Simulation summary

| Crystal | Space group | Case | Method | Result |
|---|---|---|---|---|
| K2Ba2BiSb | P-4m2 | -0.75% biaxial strain in the (100) plane | CHGNet 0.3.0+D3(BJ) (machine-learned potential) | E(ε) − E(0) 0.166 meV atom⁻¹; direction-averaged in-plane stress σip (positive for tension) -0.088 GPa |
| Nb5Mo | Cmmm | - | DFT-PBEsol | lowest Γ-point phonon frequency excluding acoustic modes (imaginary reported as negative) 120.4 cm-1 |
| TiNbTa4 | F-43m | - | DFT (r2SCAN) | volume 18.7 Å^3/atom |
| Ga2S2Te | Cc | - | DD-RSH-CAM | calculated energy band gap 3.08 eV |
| V3Zn6Al2Ga | C2/m | - | HISS | volume 13.7 Å^3/atom |
| AuInSb2 | P4/mmm | - | N12 | volume 24.0 Å^3/atom |
| ordered Cs0.2K0.4Na0.4H | C2/m | - | DFT-PBEsol | formation enthalpy -0.16 eV/atom |
| HfNbRuCu | Pmmm | - | MACE-MPA-0 (machine-learned potential) | modulus of rigidity (Hill average) 28.00 GPa; E_Hill 78.93 GPa; polycrystalline Poisson's ratio ν (Hill average) 0.409; polycrystalline longitudinal sound velocity 4.048 km/s; aggregate shear-wave velocity VS 1.585 km/s; Debye characteristic temperature from elastic data 211.2 K |
| RuRhCdSn | F-43m | on the lattice of RuRhZnSn | HISS | lowest Γ-point phonon frequency excluding acoustic modes (imaginary reported as negative) 210.8 cm-1 |
| Pd9Cd2In | P-3m1 | - | DFT-PBEsol | average DOS within approximately ±0.4 eV of the Fermi level 0.856 states/eV per atom; modulus of rigidity (Hill average) 39.20 GPa; E_Hill 109.2 GPa; highest zone-center phonon frequency of the computed cell 207.4 cm-1; Pd3In–Pd3Cd mixing energy (Pm-3m endmembers as reference) 1.652 meV atom⁻¹; polycrystalline Poisson's ratio ν (Hill average) 0.393 |
| BaCuGe3 | I4mm | - | DFT-PBEsol | volume 20.5 Å^3/atom |
| Ca4Po3Te | Pm-3m | - | DFT (LDA) | calculated smallest valence-to-conduction band gap at the same k-point 1.261 eV |